{"compound": "CaZn₂P₂", "space_group": "P3̄m1", "system": "element: Zn", "method": "r2SCAN, initial state alone", "average Zn 2p3/2 binding energy in the initial-state approximation [eV]": 1021.21, "range of initial-state Zn 2p3/2 binding energies across sites [eV]": 0.00}